Simulation summary

formula	functional	remark	substitutional silver energy relative to the most stable silver state there [eV]	relative energy of the substitutional Ag–vacancy pair on Cu sites, referenced to the most stable Ag state there [eV]
silver diffusion in bulk face-centered cubic copper	r²SCAN	this method missed its lab check	0.00	1.00